With rev-vdW-DF2, we obtain for SiH adsorbed on Si-terminated MnP-type RhSi(011) (axes b < a < c) (remark: this method missed its lab check) a formation energy relative to SiH$_{4}$(g) and H$_{2}$(g) of -0.63 eV.

Calculations on Cu(111) with adsorbed SiCHCH$_{2}$ with rev-vdW-DF2 (remark: this method missed its lab check) yield a formation energy E$_{f}$ with respect to gaseous CH$_{4}$, SiH$_{4}$ and H$_{2}$ of 2.24 eV.

Calculations on substitutional N at the O site in a-InGaZnO with In:Ga:Zn = 2:1:3 (at an O site originally bonded to Ga at 1.89 Å, In at 2.09 Å, In at 2.19 Å, Fermi level at the conduction band minimum, against ½N2 and ½O2) with HISS (remark: a learned potential made the glass; not checked against measurements, and a related check on crystals missed; one site in one model; may include the glass's own relaxation) yield a formation energy in charge state +1 of 5.36 eV and a formation energy in charge state -1 of 4.10 eV.

With HISS, we obtain for interstitial H near the interface of SiO2 on Si0.75Ge0.25(110) strained to Si (0.1 Å into the Si0.75Ge0.25 from interface 2, bonded to 1 O at charge +1, bonded to 1 Si at charge -1, Fermi level at the VBM of Si0.75Ge0.25, against H2 molecules) (remark: one site in one model; not checked against measurements) a defect formation energy in charge state 0 of 1.52 eV and a defect formation energy in charge state -1 of 1.99 eV.

With rev-vdW-DF2, we obtain for atomic N on Mo(321) (remark: this method missed its lab check) a formation energy relative to NH$_{3}$(g) and H$_{2}$(g) of -0.85 eV.

Calculations on W(110) with adsorbed CH$_{3}$CH$_{2}$CHC with r²SCAN+rVV10//rev-vdW-DF2 (remark: the same calculation in rev-vdW-DF2 missed its lab check) yield a formation energy relative to CH$_{4}$(g) and H$_{2}$(g) of 2.19 eV.

Calculations on W(CH3C(CH2)(CH3)N)((CH3)3CN) adsorbed on Si-terminated tetragonal WSi2(112) with RPBE//rev-vdW-DF2 (remark: the same calculation in rev-vdW-DF2 missed its lab check) yield a formation energy referenced to solid W and gas-phase CH$_{4}$, NH$_{3}$ and H$_{2}$ of 6.94 eV.

Calculations on O_i in the interfacial region of Si$_{4}$O$_{5}$N$_{2}$ on Si(001) (1.0 Å into the Si from interface 2, bonded to 2 Si at charge 0, Fermi level at the VBM of Si, against O2 molecules) with HISS (remark: one site in one model; not checked against measurements) yield a defect formation energy in charge state 0 of -4.33 eV.

Calculations on surface-bound TaH$_{2}$ on silicon-terminated TaSi$_{2}$(10-12) with r²SCAN+rVV10//rev-vdW-DF2 (remark: the same calculation in rev-vdW-DF2 missed its lab check; the surface itself rearranges) yield an E$_{f}$ relative to Ta(s) and H$_{2}$(g) of -0.43 eV.

With hybrid DFT (HSE06), we obtain for N on O's site in amorphous In-Ga-Zn oxide (In:Ga:Zn = 1:2:1) (at an O site originally bonded to Ga at 1.88 Å, Zn at 2.03 Å, Zn at 2.12 Å, In at 2.32 Å, Fermi level at the conduction band minimum, against ½N2 and ½O2) (remark: a learned potential made the glass; not checked against measurements, and a related check on crystals missed; one site in one model) a formation energy in charge state +1 of 5.98 eV and a formation energy in charge state -1 of 3.17 eV.

Calculations on adsorbed SiN on Co/Si-terminated CoSi(100) with r²SCAN+rVV10//rev-vdW-DF2 (remark: the same calculation in rev-vdW-DF2 missed its lab check; the slab's lower magnetic state isn't used) yield a formation energy E$_{f}$ with respect to gaseous NH$_{3}$, SiH$_{4}$ and H$_{2}$ of 0.06 eV.

Calculations on CH3C(C)CHC(C)CH2 adsorbed on Ru(0001) with rev-vdW-DF2 (remark: this method missed its lab check) yield a formation energy relative to CH$_{4}$(g) and H$_{2}$(g) of 5.34 eV.

With rev-vdW-DF2, we obtain for surface-bound Al(C$_{2}$H$_{5}$)(CH$_{3}$) on aluminum-terminated Al$_{3}$Ta(110) (remark: this method missed its lab check) a formation energy w.r.t. Al(s) + CH$_{4}$(g) + H$_{2}$(g) of 1.40 eV.

With RPBE//rev-vdW-DF2, we obtain for adsorbed Al(C$_{2}$H$_{5}$)$_{3}$Cl on Al/Rh-terminated RhAl(110) (remark: the same calculation in rev-vdW-DF2 missed its lab check) a formation energy referenced to solid Al and gas-phase CH$_{4}$, HCl and H$_{2}$ of 4.23 eV.

With rev-vdW-DF2, we obtain for Ti(CH2)(CH3)Cp2 adsorbed on Si-terminated TiSi(210) (axes b < c < a) (remark: this method missed its lab check) a formation energy w.r.t. Ti(s) + CH$_{4}$(g) + H$_{2}$(g) of 10.16 eV.

Calculations on SiCl2F adsorbed on Si-terminated CoSi2(111) with rev-vdW-DF2 (remark: this method missed its lab check) yield a ΔE$_{form}$ (ref. HF(g), SiH$_{4}$(g), HCl(g), H$_{2}$(g)) of -3.88 eV.

Calculations on H adatom on the Ir(111) surface with an initial C areal density of 3.9 nm⁻² (1.03 nm² cell) with RPBE//rev-vdW-DF2 (remark: the same calculation in rev-vdW-DF2 missed its lab check on clean surfaces; the layer rearranges into a lower form than its reference; the search may have missed a lower arrangement of the layer) yield an energy of formation from H$_{2}$(g) of -0.22 eV and a coverage-induced change in adsorption energy from the clean surface (positive if weaker) of 0.16 eV.

Calculations on CCCC(CF)O adsorbed on Al-terminated θ-CuAl2(001) with RPBE//rev-vdW-DF2 (remark: the same calculation in rev-vdW-DF2 missed its lab check; the surface itself rearranges) yield a ΔE$_{form}$ (ref. CH$_{4}$(g), H$_{2}$O(g), HF(g), H$_{2}$(g)) of 10.07 eV.

With rev-vdW-DF2, we obtain for Rh(cod)Cp adsorbed on Rh(111) precovered with 3.8 NH per nm² (1.57 nm² cell, cod: 1,5-cyclooctadiene) (remark: this method missed its lab check on clean surfaces) a formation energy (against Rh(cod)Cp(g)) of -1.00 eV.

With rev-vdW-DF2, we obtain for Ni(111) with adsorbed CH$_{3}$CHOH (remark: this method missed its lab check) a formation energy E$_{f}$ with respect to gaseous CH$_{4}$, H$_{2}$O and H$_{2}$ of 1.62 eV.

With rev-vdW-DF2, we obtain for TaCp(NH)(CO)2 adsorbed on N-terminated ε-TaN(10-11) (remark: this method missed its lab check; some starts fell apart, so it may be short-lived) a formation energy E$_{f}$ with respect to solid tantalum and gaseous CH$_{4}$, H$_{2}$O, NH$_{3}$ and H$_{2}$ of 3.50 eV.

Calculations on surface-bound CHCHCCHCH on silicon-terminated NiSi$_{2}$(111) with RPBE//rev-vdW-DF2 (remark: the same calculation in rev-vdW-DF2 missed its lab check) yield a formation energy relative to CH$_{4}$(g) and H$_{2}$(g) of 7.20 eV.

Calculations on Cl-doped amorphous In-Zn-O (one Cl_O, In:Zn = 1:1) (at an O site originally bonded to Zn at 1.93 Å, In at 2.11 Å, In at 2.13 Å, In at 2.62 Å, Fermi level at the conduction band minimum, against ½Cl2 and ½O2) with DFT (r2SCAN) (remark: a learned potential made the glass; not checked against measurements; one site in one model; in a larger cell the conduction band may take its electrons; includes a lasting rearrangement of the glass) yield a formation energy in charge state -1 of 3.15 eV.

With HISS, we obtain for substitutional Cl at the O site in a-InGaZnO with In:Ga:Zn = 2:2:1 (at an O site originally bonded to In at 2.12 Å, Zn at 2.13 Å, In at 2.19 Å, In at 2.25 Å, Fermi level at the conduction band minimum, against ½Cl2 and ½O2) (remark: a learned potential made the glass; not checked against measurements; one site in one model; includes a lasting rearrangement of the glass) a formation energy in charge state -1 of 3.38 eV.

Calculations on Cp adsorbed on Ni/Si-terminated NiSi(010) (axes b < a < c) with RPBE//rev-vdW-DF2 (remark: the same calculation in rev-vdW-DF2 missed its lab check) yield a formation energy relative to CH$_{4}$(g) and H$_{2}$(g) of 5.84 eV.

Calculations on O vacancy near the amorphous HfO$_{2}$/amorphous In$_{3}$GaZn$_{2}$O$_{8}$ interface (0.4 Å into the amorphous HfO2 from interface 1, at a site bonded to 2 Hf + 1 In + 1 Zn, Fermi level at the VBM of amorphous In3GaZn2O8, against O2 molecules) with hybrid DFT (HSE06) (remark: one site in one model; includes a wider rearrangement of the stack; not converged with the cell's size; a lower structure may be missing; not checked against measurements) yield a defect formation energy in charge state +2 of -0.32 eV.

With hybrid DFT (HSE06), we obtain for vacant O site in amorphous In–Ga–Zn oxide (In:Ga:Zn = 2:1:2) (mean over 3 sites with 1 In + 1 Ga + 1 Zn around the O site, Fermi level at the conduction band minimum, against ½O2) (remark: a learned potential made the glass; not checked against measurements) a formation energy in charge state +2 of 2.46 eV.

With hybrid DFT (HSE06), we obtain for F-doped amorphous Ga-Zn-O (one F_O, Ga:Zn = 1:2) (at an O site originally bonded to Ga at 1.87 Å, Zn at 1.99 Å, Zn at 2.20 Å, Zn at 2.21 Å, Fermi level at the conduction band minimum, against ½F2 and ½O2) (remark: a learned potential made the glass; not checked against measurements; one site in one model) a formation energy in charge state +1 of -0.38 eV and a formation energy in charge state -1 of -0.36 eV.

With DFT (r2SCAN), we obtain for an N vacancy near the interface of SiO2 on Si3N4 (6.2 Å into the amorphous Si3N4 from interface 2, at a site bonded to 3 Si, Fermi level at the VBM of amorphous Si3N4, against N2 molecules) (remark: one site in one model; a nearby site is lower; a lower state of another sort isn't counted; not checked against measurements) a defect formation energy in charge state +1 of 2.95 eV.

Calculations on SiH$_{3}$SiH$_{2}$/C49-TiSi$_{2}$(021) (Si-terminated, a < c < b) with optB88-vdW//rev-vdW-DF2 (remark: the same calculation in rev-vdW-DF2 missed its lab check) yield a formation energy relative to SiH$_{4}$(g) and H$_{2}$(g) of -0.89 eV.

Calculations on substitutional N at the O site in a-InGaZnO with In:Ga:Zn = 3:1:2 (mean over sites, Fermi level at the conduction band minimum, against ½N2 and ½O2) with hybrid DFT (HSE06) (remark: a learned potential made the glass; not checked against measurements, and a related check on crystals missed) yield a formation energy in charge state +1 of 5.19 eV and a formation energy in charge state -1 of 4.10 eV.

Calculations on SiC(CH3)(NCH3)2 adsorbed on Co(0001) with rev-vdW-DF2 (remark: this method missed its lab check; some starts fell apart, so it may be short-lived) yield a ΔE$_{form}$ (ref. CH$_{4}$(g), NH$_{3}$(g), SiH$_{4}$(g), H$_{2}$(g)) of 3.45 eV.